[r2SCAN] molybdenum phosphide (P-6m2, No. 187), lanthanum diffusing by the vacancy mechanism, on Mo's site, paired with a vacancy of Mo, rich limits set by the pure elements or spontaneous vacancies, ignoring other compounds (remark: this method missed its lab check; a structure wasn't relaxed in its final electronic state; a saddle isn't fully relaxed; an upper bound; diffusion in real samples may be far faster): diffusion activation energy at the equilibrium vacancy concentration under Mo-rich conditions = 5.79 eV, diffusion activation energy at the equilibrium vacancy concentration under P-rich conditions = 4.38 eV
[optB86b-vdW on r2SCAN geometries] OsAl (Pm-3m, No. 221), yttrium diffusing by the vacancy mechanism, on Os's site, paired with a vacancy of Os, rich limits set by the pure elements or spontaneous vacancies, ignoring other compounds (remark: the same calculation in r2SCAN missed its lab check; an upper bound; diffusion in real samples may be far faster): diffusion activation energy at the equilibrium vacancy concentration under Os-rich conditions = 3.87 eV, diffusion activation energy at the equilibrium vacancy concentration under Al-rich conditions = 3.13 eV
[RPBE on r2SCAN geometries] hafnium mononitride (Fm-3m, No. 225), bismuth diffusing by the vacancy mechanism, on Hf's site, paired with a vacancy of Hf, rich limits set by the pure elements or spontaneous vacancies, ignoring other compounds (remark: the same calculation in r2SCAN missed its lab check; diffusion in real samples may be far faster): diffusion activation energy at the equilibrium vacancy concentration under Hf-rich conditions = 4.62 eV, diffusion activation energy at the equilibrium vacancy concentration under N-rich conditions = 3.86 eV
[optB86b-vdW on r2SCAN geometries] hafnium monocarbide (Fm-3m, No. 225), cadmium diffusing by the vacancy mechanism, on C's site, paired with a vacancy of C, rich limits set by the pure elements or spontaneous vacancies, ignoring other compounds (remark: the same calculation in r2SCAN missed its lab check; diffusion in real samples may be far faster): diffusion activation energy at the equilibrium vacancy concentration under Hf-rich conditions = 3.64 eV, diffusion activation energy at the equilibrium vacancy concentration under C-rich conditions = 5.06 eV
[RPBE on r2SCAN geometries] titanium monosilicide (Pnma, No. 62), beryllium diffusing by the vacancy mechanism, on Si's site, paired with a vacancy of Si, axes b < c < a, rich limits set by the pure elements or spontaneous vacancies, ignoring other compounds (remark: the same calculation in r2SCAN missed its lab check; diffusion in real samples may be far faster): diffusion activation energy at the equilibrium vacancy concentration under Ti-rich conditions = 3.71 eV, diffusion activation energy at the equilibrium vacancy concentration under Si-rich conditions = 5.19 eV
[optB86b-vdW on r2SCAN geometries] titanium (P63/mmc, No. 194), lithium diffusing by the vacancy mechanism, on Ti's site, paired with a vacancy of Ti (remark: the same calculation in r2SCAN missed its lab check on differences between solutes; a structure wasn't relaxed in its final electronic state): diffusion activation energy at the equilibrium vacancy concentration = 2.58 eV, diffusion activation energy at constant vacancy concentration = 0.40 eV
[optB86b-vdW on r2SCAN geometries] Ta2AlC (P63/mmc, No. 194), platinum diffusing by the vacancy mechanism, on Al's site, paired with a vacancy of Al (remark: the same calculation in r2SCAN missed its lab check; diffusion in real samples may be far faster): equilibrium-vacancy diffusion activation energy with μ_Al set to bulk Al = 3.65 eV
[RPBE on r2SCAN geometries] TiTaN2 (I41/amd), Zn migration by the vacancy mechanism, an ordered alloy, on N's site, paired with a vacancy of N (remark: the same calculation in r2SCAN missed its lab check; diffusion in real samples may be far faster): equilibrium-vacancy diffusion activation energy with the chemical potential set by N2 = 3.47 eV
[RPBE on r2SCAN geometries] NbSi2 (P6222), Sn migration by the vacancy mechanism, on Si's site, paired with a vacancy of Si, rich limits set by the pure elements or spontaneous vacancies, ignoring other compounds (remark: the same calculation in r2SCAN missed its lab check; diffusion in real samples may be far faster): diffusion activation energy at the equilibrium vacancy concentration under Nb-rich conditions = 2.04 eV, diffusion activation energy at the equilibrium vacancy concentration under Si-rich conditions = 2.83 eV
[RPBE on r2SCAN geometries] RhSi (Pnma), Fe migration by the vacancy mechanism, on Rh's site, paired with a vacancy of Rh, axes b < a < c, rich limits set by the pure elements or spontaneous vacancies, ignoring other compounds (remark: the same calculation in r2SCAN missed its lab check; an upper bound; diffusion in real samples may be far faster): diffusion activation energy at the equilibrium vacancy concentration under Rh-rich conditions = 5.03 eV, diffusion activation energy at the equilibrium vacancy concentration under Si-rich conditions = 3.45 eV
[r2SCAN] Ag (Fm-3m), Ag migration by the vacancy mechanism, self-diffusion: diffusion activation energy at the equilibrium vacancy concentration = 1.45 eV
[r2SCAN] TiAlN2 (I41/amd, No. 141), diffusion of nitrogen-site antimony via nitrogen vacancies, an ordered alloy (remark: this method missed its lab check; diffusion in real samples may be far faster): equilibrium-vacancy diffusion activation energy with the chemical potential set by N2 = 6.66 eV
[r2SCAN] ScAl (Pm-3m, No. 221), sodium diffusing by the vacancy mechanism, on Sc's site, paired with a vacancy of Sc, rich limits set by the pure elements or spontaneous vacancies, ignoring other compounds (remark: this method missed its lab check; the whole cell distorts, so it may depend on the cell's size; an upper bound; diffusion in real samples may be far faster): diffusion activation energy at the equilibrium vacancy concentration under Sc-rich conditions = 2.96 eV, diffusion activation energy at the equilibrium vacancy concentration under Al-rich conditions = 1.97 eV
[PBEsol on r2SCAN geometries] platinum dialuminide (Fm-3m, No. 225), palladium diffusing by the vacancy mechanism, on Al's site, paired with a vacancy of Al, rich limits set by the pure elements or spontaneous vacancies, ignoring other compounds (remark: the same calculation in r2SCAN missed its lab check; diffusion in real samples may be far faster): diffusion activation energy at the equilibrium vacancy concentration under Pt-rich conditions = 2.13 eV, diffusion activation energy at the equilibrium vacancy concentration under Al-rich conditions = 3.43 eV
[optB86b-vdW on r2SCAN geometries] tantalum mononitride (P-62m, No. 189), nickel diffusing by the vacancy mechanism, on Ta's site, paired with a vacancy of Ta, rich limits set by the pure elements or spontaneous vacancies, ignoring other compounds (remark: the same calculation in r2SCAN missed its lab check; may not be converged with the cell's size; diffusion in real samples may be far faster): diffusion activation energy at the equilibrium vacancy concentration under Ta-rich conditions = 6.18 eV, diffusion activation energy at the equilibrium vacancy concentration under N-rich conditions = 3.49 eV
[r2SCAN] niobium(IV) carbide (Fm-3m, No. 225), rhodium diffusing by the vacancy mechanism, on C's site, paired with a vacancy of C, rich limits set by the pure elements or spontaneous vacancies, ignoring other compounds (remark: this method missed its lab check; diffusion in real samples may be far faster): diffusion activation energy at the equilibrium vacancy concentration under Nb-rich conditions = 2.79 eV, diffusion activation energy at the equilibrium vacancy concentration under C-rich conditions = 2.85 eV
[r2SCAN] Ru2Al3 (I4/mmm, No. 139), tantalum diffusing by the vacancy mechanism, on Al's site, paired with a vacancy of Al, rich limits set by the pure elements or spontaneous vacancies, ignoring other compounds (remark: this method missed its lab check; a lower, disordered structure isn't counted; diffusion in real samples may be far faster): diffusion activation energy at the equilibrium vacancy concentration under Ru-rich conditions = 3.47 eV, diffusion activation energy at the equilibrium vacancy concentration under Al-rich conditions = 4.74 eV
[r2SCAN] niobium metal (Im-3m, No. 229), calcium diffusing by the vacancy mechanism, on Nb's site, paired with a vacancy of Nb (remark: this method missed its lab check on differences between solutes): diffusion activation energy at the equilibrium vacancy concentration = 2.72 eV, diffusion activation energy at constant vacancy concentration = -0.06 eV
[RPBE on r2SCAN geometries] molybdenum disilicide (I4/mmm, No. 139), cobalt diffusing by the vacancy mechanism, on Si's site, paired with a vacancy of Si, rich limits set by the pure elements or spontaneous vacancies, ignoring other compounds (remark: the same calculation in r2SCAN missed its lab check; may not be converged with the cell's size; an upper bound; diffusion in real samples may be far faster): diffusion activation energy at the equilibrium vacancy concentration under Mo-rich conditions = 2.00 eV, diffusion activation energy at the equilibrium vacancy concentration under Si-rich conditions = 2.69 eV
[optB86b-vdW on r2SCAN geometries] osmium (P63/mmc, No. 194), tin diffusing by the vacancy mechanism, on Os's site, paired with a vacancy of Os (remark: the same calculation in r2SCAN missed its lab check on differences between solutes): diffusion activation energy at the equilibrium vacancy concentration = 5.75 eV, diffusion activation energy at constant vacancy concentration = 2.45 eV
[optB86b-vdW on r2SCAN geometries] vanadium aluminum carbide (P63/mmc, No. 194), magnesium diffusing by the vacancy mechanism, on Al's site, paired with a vacancy of Al (remark: the same calculation in r2SCAN missed its lab check; diffusion in real samples may be far faster): equilibrium-vacancy diffusion activation energy with μ_Al set to bulk Al = 3.72 eV
[PBEsol on r2SCAN geometries] molybdenum monocarbide (P-6m2, No. 187), zirconium diffusing by the vacancy mechanism, on Mo's site, paired with a vacancy of Mo, rich limits set by the pure elements or spontaneous vacancies, ignoring other compounds (remark: the same calculation in r2SCAN missed its lab check; diffusion in real samples may be far faster): diffusion activation energy at the equilibrium vacancy concentration under Mo-rich conditions = 8.94 eV, diffusion activation energy at the equilibrium vacancy concentration under C-rich conditions = 8.49 eV
[PBEsol on r2SCAN geometries] Ni2Al3 (P-3m1, No. 164), cobalt diffusing by the vacancy mechanism, on Al's site, paired with a vacancy of Al, rich limits set by the pure elements or spontaneous vacancies, ignoring other compounds (remark: the same calculation in r2SCAN missed its lab check; an upper bound; diffusion in real samples may be far faster): diffusion activation energy at the equilibrium vacancy concentration under Ni-rich conditions = 2.80 eV, diffusion activation energy at the equilibrium vacancy concentration under Al-rich conditions = 3.83 eV
[optB86b-vdW on r2SCAN geometries] divanadium nitride (P-31m, No. 162), tin diffusing by the vacancy mechanism, on V's site, paired with a vacancy of V, rich limits set by the pure elements or spontaneous vacancies, ignoring other compounds (remark: the same calculation in r2SCAN missed its lab check; diffusion in real samples may be far faster): diffusion activation energy at the equilibrium vacancy concentration under V-rich conditions = 5.05 eV, diffusion activation energy at the equilibrium vacancy concentration under N-rich conditions = 3.41 eV
[optB86b-vdW on r2SCAN geometries] Ti2AlC (P63/mmc), V migration by the vacancy mechanism, starting from V on Al's site and a vacancy of Al, whose lowest pair has V moved to Ti's site (remark: the same calculation in r2SCAN missed its lab check; an upper bound; diffusion in real samples may be far faster): equilibrium-vacancy diffusion activation energy with μ_Al set to bulk Al = 3.82 eV
[RPBE on r2SCAN geometries] vanadium mononitride (P-6m2, No. 187), osmium diffusing by the vacancy mechanism, on V's site, paired with a vacancy of V, rich limits set by the pure elements or spontaneous vacancies, ignoring other compounds (remark: the same calculation in r2SCAN missed its lab check; diffusion in real samples may be far faster): diffusion activation energy at the equilibrium vacancy concentration under V-rich conditions = 6.27 eV, diffusion activation energy at the equilibrium vacancy concentration under N-rich conditions = 4.32 eV
[r2SCAN] purple gold (Fm-3m, No. 225), lanthanum diffusing by the vacancy mechanism, on Al's site, paired with a vacancy of Al, rich limits set by the pure elements or spontaneous vacancies, ignoring other compounds (remark: this method missed its lab check; an upper bound; diffusion in real samples may be far faster): diffusion activation energy at the equilibrium vacancy concentration under Au-rich conditions = 0.77 eV, diffusion activation energy at the equilibrium vacancy concentration under Al-rich conditions = 1.49 eV
[RPBE on r2SCAN geometries] tantalum monocarbide (Fm-3m, No. 225), rhodium diffusing by the vacancy mechanism, on C's site, paired with a vacancy of C, rich limits set by the pure elements or spontaneous vacancies, ignoring other compounds (remark: the same calculation in r2SCAN missed its lab check; diffusion in real samples may be far faster): diffusion activation energy at the equilibrium vacancy concentration under Ta-rich conditions = 2.69 eV, diffusion activation energy at the equilibrium vacancy concentration under C-rich conditions = 3.11 eV
[PBEsol on r2SCAN geometries] rhodium aluminide (Pm-3m, No. 221), niobium diffusing by the vacancy mechanism, on Al's site, paired with a vacancy of Al, rich limits set by the pure elements or spontaneous vacancies, ignoring other compounds (remark: the same calculation in r2SCAN missed its lab check; diffusion in real samples may be far faster): diffusion activation energy at the equilibrium vacancy concentration under Rh-rich conditions = 2.86 eV, diffusion activation energy at the equilibrium vacancy concentration under Al-rich conditions = 4.79 eV
[optB86b-vdW on r2SCAN geometries] RuTi (Pm-3m), Be migration by the vacancy mechanism, on Ru's site, paired with a vacancy of Ru, rich limits set by the pure elements or spontaneous vacancies, ignoring other compounds (remark: the same calculation in r2SCAN missed its lab check; a structure wasn't relaxed in its final electronic state; an upper bound; diffusion in real samples may be far faster): diffusion activation energy at the equilibrium vacancy concentration under Ru-rich conditions = 6.43 eV, diffusion activation energy at the equilibrium vacancy concentration under Ti-rich conditions = 4.90 eV
[PBEsol on r2SCAN geometries] dinickel silicide (Pnma, No. 62), manganese diffusing by the vacancy mechanism, on Ni's site, paired with a vacancy of Ni, axes b < a < c, rich limits set by the pure elements or spontaneous vacancies, ignoring other compounds (remark: the same calculation in r2SCAN missed its lab check; diffusion in real samples may be far faster): diffusion activation energy at the equilibrium vacancy concentration under Ni-rich conditions = 2.49 eV, diffusion activation energy at the equilibrium vacancy concentration under Si-rich conditions = 1.56 eV
[optB86b-vdW on r2SCAN geometries] copper dialuminide (I4/mcm, No. 140), lanthanum diffusing by the vacancy mechanism, on Al's site, paired with a vacancy of Al, rich limits set by the pure elements or spontaneous vacancies, ignoring other compounds (remark: the same calculation in r2SCAN missed its lab check; an upper bound; diffusion in real samples may be far faster): diffusion activation energy at the equilibrium vacancy concentration under Cu-rich conditions = 1.60 eV, diffusion activation energy at the equilibrium vacancy concentration under Al-rich conditions = 1.84 eV